Task: estimate the PBE0-D3(BJ) result for gaseous MoCl5(NCO).
Answer: shortest Mo-Cl bond length (center to ligand) 2.276 Å, maximum Mo-Cl distance between the central atom and its ligands 2.286 Å, Mo-N internuclear separation (center-ligand) 1.920 Å, intrinsic atomic orbital charge on the central Mo 1.36 e and Bader partial charge on the Mo centre 2.42 e

Q: What does transition-state theory on r2SCAN+rVV10 give for tricarbonyl(trimethylenemethane)ruthenium adsorbed on a full inhibitor layer of 3-hexyne (bound by hexyne + H* → C6H11*; 3.0 per nm²) on hydroxylated monoclinic ZrO2(-111), with 4.5 bridging OH per nm² (1.33 nm² cell, gas at 10 Pa) (remark: not checked against measurements; with estimated vibrations)?
A: The log10 of the equilibrium site occupancy (fraction of sites) by the intact molecule at 250 °C, neglecting reactions is -10.0.

Q: What does rev-vdW-DF2 give for solid Sn(C7H15N2O)2 (C7H15N2O has SMILES CN(C)C([O-])=NC(C)(C)C) (molecular solid, P-1, 2 f.u. per primitive cell) (remark: this method missed its lab check on differences between like compounds)?
A: The change in zero-point vibrational energy (ZPVE) upon sublimation is -4.3 kJ mol⁻¹.

Task: estimate the harmonic transition-state theory on rev-vdW-DF2 result for CH3NCH* → CH2NCH* + H* on the Si-terminated NiSi2(111) surface (remark: this method missed its lab check on barriers; the surface itself rearranges).
Answer: log10 of the backward rate constant in site⁻¹ s⁻¹ at 300 °C and unit coverages 6.9

Task: estimate the r2SCAN+rVV10//rev-vdW-DF2 result for a (010)-oriented surface of orthorhombic scandium silicide (ScSi) in No. 63 (outer planes as cut: Si/Si/Sc/Sc at depths of 0.0/1.6/2.2/4.4 Å, axes: 4.0 × 9.9 × 3.7 Å) (remark: not checked against measurements).
Answer: work function φ 5.60 eV

Task: estimate the r2SCAN+rVV10 result for an O atom (bonded to H and O) of intact adsorbed H2O2 on bare (010) surface of NiSi (space group Pnma, b < a and b < c) (surface concentration Γ = 0.89 nm⁻²) (remark: the thin slab distorts; the surface is metastable, as it has a lower form; at best metastable, as a reacted form is lower).
Answer: bond distance R(O–H) 1.00 Å, interatomic distance between bonded O atoms 1.47 Å and height relative to the topmost heavy atom of the surface before adsorption 2.6 Å

Q: What does RPBE at r2SCAN's lattice give for a Si–H defect pair (Si_{Hf}–H_{i}) in orthorhombic hafnium oxide (HfO2) in No. 29 (q = -1, point group C1)?
A: The silicon–hydrogen bond distance in the defect center is 1.403 Å.

Q: What does DD-r2SCAN give for Cr on Si's site in 4H-SiC in P63mc (on the quasi-cubic site of Si, net spin 3 μB at charge -1 and 4 μB at charge -2) (remark: such barriers missed their lab check, and real ones can be far lower)?
A: The E_b,n (classical, CC diagram, q = -1 before capture) is 0.00 eV and the E_b (Marcus), electron capture, q = -1 is 0.00 eV.